Simulation summary

Compound	Symmetry	Case	Theory	Remark	Result
NbVO4	I41/a	-	r2SCAN + SOC	-	magnetocrystalline anisotropy constant -0.032 MJ/m³; MAE -0.012 meV per magnetic atom
Sr₂TiO₃F₂	P4/nmm	substitutional S impurity at the F site, Wyckoff 2c, x = 0.25, y = 0.25, z = 0.56, in the chemical potential limit that most favors the defect	r2SCAN with HSE06 band edges	further charges may be stable	defect formation energy E^f for a mid-gap Fermi level 0.60 eV